First-principles data

With HSE06, we obtain for interstitial O in beta-Ga2O3 (C2/m) (charge +1, spin 1/2, about C1 symmetry, nucleus: Ga with 6 O at 1.92 to 2.06 Å, 2.94 Å from the atom with the most spin) a ⁶⁹Ga nuclear quadrupole coupling eQV_zz/h of -11.6 MHz, an asymmetry of the EFG tensor of 0.78, a site spin magnetisation (Voronoi-cell integration) of -0.002 electrons, a s-orbital spin population in the atom's PAW sphere of -0.001 electrons and an integrated p spin density inside the atomic PAW sphere of -0.002 electrons. With r2SCAN on HSE06 geometries, we obtain for the vacancy–F complex (V_Ga–F_i) in wurtzite gallium nitride (P63mc, no. 186) (charge -1, spin 1/2, about C1 symmetry, nucleus: Ga with 4 N at 1.91 to 1.96 Å, 1.91 Å from the atom with the most spin) a ⁶⁹Ga nuclear quadrupole coupling eQV_zz/h of 14.4 MHz and a site spin magnetisation (Voronoi-cell integration) of -0.006 electrons. Calculations on Mg on Zn's site next to interstitial O in InGaZnO4 (P2/m) (Ga and Zn ordered in rows, charge +1, spin 1/2, about Cs symmetry, nucleus: Ga with 5 O at 1.87 to 2.14 Å, 4.49 Å from the atom with the most spin, mean of 2 alike) with HSE06 yield a ⁶⁹Ga nuclear quadrupole coupling eQV_zz/h of -9.82 MHz, an asymmetry of the EFG tensor of 0.79, a site spin magnetisation (Voronoi-cell integration) of 0.000 electrons and a N_d↑ − N_d↓ in the atom's PAW sphere of 0.001 electrons.